First-principles data

r²SCAN+U+rVV10 run on TlMgVBr6 (space group C2, monoclinic) finished: sizes of spin moments (with spin-orbit coupling, V) = 1.86 μB, net spin moment (with spin-orbit coupling) = 2.00 μB per formula unit
r2SCAN meta-GGA run on La3Cu3Ga2 (space group Cmcm) finished: formation energy = -0.4 eV per atom
r²SCAN+rVV10 run on Rb3HoSc2Te6 (space group C2/m, monoclinic) finished: volume = 35 Å³ per atom
r2SCAN meta-GGA run on Ba3Sn8Bi (space group P3m1, trigonal) finished: interband ε2 (3 eV) = 13, interband ε2 (5 eV) = 4.5